* scandium trialuminide (Al3Sc) in Pm-3m, cubic, point defect Ge_Al, rich limits set by the pure elements or spontaneous vacancies, ignoring other compounds: optB86b-vdW on r²SCAN geometries (remark: not checked against measurements) dissolution energy of Ge from bulk Ge (Al-rich) 0.22 eV, dissolution energy of Ge from bulk Ge (Sc-rich) -0.42 eV
* ruthenium aluminide (RuAl) in Pm-3m, cubic, point defect Zn_Ru: RPBE on r²SCAN geometries (remark: not checked against measurements) solution energy of Zn relative to bulk Zn and bulk Ru 0.45 eV